Computed values

tetragonal Ta2NbRu3 [P4/mmm, #123]; MACE-MPA-0 (machine-learned potential); shear modulus (Hill average) 56.93 GPa; Young's modulus (Hill average) 156.4 GPa; elastic constant C11 295.0 GPa; elastic constant C12 129.4 GPa; elastic constant C13 169.2 GPa; elastic constant C33 340.7 GPa
rhombohedral KLaNBr [R3m, #160]; HSE06; computed band gap 3.2 eV